DFT results

| Crystal | Functional | Length of the new germanium–fluorine bond in the first reaction product [Å] | Mayer bond order of the first product's new germanium–fluorine bond | First product's Hirshfeld charge on germanium [e] | Internuclear distance R(H–H) of the bond created in the second product [Å] | Mayer bond order of the new H-H bond in the second product |
|---|---|---|---|---|---|---|
| protonolysis reaction GeHF<sub>3</sub>(g) + HF(g) → GeF<sub>4</sub>(g) + H<sub>2</sub>(g) | ωB97X-D3(BJ) | 1.70 | 1.07 | 0.77 | 0.76 | 1.00 |